With r²SCAN on r²SCAN+rVV10 geometries, we obtain for a surface Si atom (bonded to 3 N, and to N of the adsorbate; 0.2 Å below the adsorbate-free surface's top heavy atom) beside intact adsorbed SiMe3(NHSiMe3) on beta-Si<sub>3</sub>N<sub>4</sub> (0001) (clean surface) (coverage 0.67 per nm²) (remark: the surface is metastable, as it has a lower form; at best metastable, as a reacted form is lower) a ground-state partial charge on Si from Bader analysis of 3.03 e and an atoms-in-molecules (AIM) charge on Si with the core vacancy present and its charge counted of 2.89 e.